First-principles data

Task: estimate the HSE03 result for B4 MgSe.
Answer: calculated band-gap energy 3.4 eV
In the lab, MgSe (zinc blende, F-43m) shows a band gap of 4.05 eV (300 K).

Task: estimate the DFT (PBE) result for a 2D form of GeBi2Te4 (+2% biaxial strain in its plane) (remark: doubtful: the gap is so narrow that the bands may be crossed or inverted).
Answer: calculated band-gap energy 0.1 eV